{"formula": "underdense amorphous InGaZnO4 of density 5.24 g/cm³", "case": "In atom (neighbours O at 2.08, 2.16, 2.17 and 2.20 Å; nearest metal In at 2.93 Å; 2.22 Å from the defect) with the most spin in its sphere at an O vacancy (charge +1; the missing O was bonded to 1 In and 2 Zn; nearest metals Zn at 2.0 Å, In at 2.2 Å, Zn at 2.9 Å, Ga at 3.1 Å and Ga at 3.3 Å)", "xc": "HSE06 on r2SCAN geometries", "remark": "a learned potential made the glass; it may ionize in a larger cell; this form is never the stable one in HSE06", "net s spin on the atom (in its PAW sphere) [electrons]": 0.141, "net p spin on the atom (in its PAW sphere) [electrons]": 0.042, "net d spin on the atom (in its PAW sphere) [electrons]": 0.007}